Calculated properties

Q: What does ωB97X-D3(BJ) give for the product complex of the gas-phase ligand exchange IrCl(CO)3 + Zn(C2H5)2 → Ir(C2H5)(CO)3 + Zn(C2H5)Cl (singlet)?
A: The zinc–chlorine distance for the bond that the reaction forms is 2.16 Å and the Mayer bond order of the Zn–Cl bond formed in the reaction is 0.95.

Task: estimate the ωB97X-D3(BJ) result for the vapor-phase ligand metathesis of ZnCl₂ with AlH(CH₃)₂ giving ZnHCl and Al(CH₃)₂Cl.
Answer: Zn–Cl bond distance (reacting bond, first reactant) 2.08 Å, BO_Mayer(Zn–Cl) of the reacting bond in reactant 1 1.10, atomic charge of Zn in the first reactant from Hirshfeld population analysis 0.56 e, R_Al–H (reacting bond in reactant 2) 1.59 Å, Al-H Mayer BO (reacting bond, reactant 2) 0.94 and Hirshfeld charge of the aluminum atom in the second reactant 0.55 e